Simulation summary

With HISS, we obtain for a regular Si-Si bond with added 2 F near the interface of nitrided SiO2 on Si(001) (1.2 Å into the Si from interface 1) (remark: one site in one model; shallow levels aren't counted) a stable charge q for EV ≤ EF ≤ EC of Si of 0.00 e.